Simulation summary

AlCuRh2 [P4mm] by DFT-r2SCAN -> formation energy -0.34 eV atom⁻¹